Simulation summary

## Na<sub>2</sub>TiTeO<sub>6</sub> (space group R3)
HSE06+BSE results
lowest direct exciton binding energy: 1.060 eV
lowest dipole-allowed exciton energy: 3.554 eV
refractive index at 589 nm including excitonic effects: 2.042

## pyrite-type GeN<sub>2</sub>, (001) slab, 4.7-Å-thick slab
HSE06+BSE results
lowest direct exciton binding energy: 0.917 eV
lowest dipole-allowed exciton energy: 1.955 eV

## BeH2 (space group I-42d), (110) surface, 5.6 Å film
HSE06+BSE results
lowest direct exciton binding energy: 2.432 eV
lowest dipole-allowed exciton energy: 3.227 eV

## LiCr2IO6 (space group R3)
HSE06+BSE results
lowest direct exciton binding energy: 1.333 eV
lowest dipole-allowed exciton energy: 2.187 eV

## BiSeI (space group P2<sub>1</sub>/m), nanosheet, 1L
HSE06+BSE results
lowest direct exciton binding energy: 0.737 eV
lowest dipole-allowed exciton energy: 2.073 eV

## CsMgTlF<sub>4</sub> (space group I4mm)
HSE06+BSE results
lowest direct exciton binding energy: 1.107 eV
lowest dipole-allowed exciton energy: 4.551 eV
refractive index at 589 nm including excitonic effects: 1.800

## In<sub>2</sub>ZrBr<sub>6</sub> (space group R-3)
HSE06+BSE results
lowest direct exciton binding energy: 0.597 eV
lowest dipole-allowed exciton energy: 2.462 eV

## PbGeI<sub>4</sub> (space group C2/m), nanosheet, 1L
HSE06+BSE results
lowest direct exciton binding energy: 0.841 eV
lowest dipole-allowed exciton energy: 2.700 eV

## HfP<sub>2</sub>O<sub>6</sub>ClF (space group P3m1)
G0W0+BSE results
lowest direct exciton binding energy: 1.435 eV
lowest dipole-allowed exciton energy: 7.511 eV
refractive index at 589 nm including excitonic effects: 1.621

## PtSSe (space group Pm), sheet, 1 layer
HSE06+BSE results
lowest direct exciton binding energy: 0.565 eV
lowest dipole-allowed exciton energy: 1.749 eV

## γ-PdCl<sub>2</sub>, nanosheet, 1L
HSE06+BSE results
lowest direct exciton binding energy: 1.862 eV
lowest dipole-allowed exciton energy: 1.828 eV

## CsKSiF2Br2Cl2 (space group F222)
HSE06+BSE results
lowest direct exciton binding energy: 1.560 eV
lowest dipole-allowed exciton energy: 4.188 eV
refractive index at 589 nm including excitonic effects: 1.753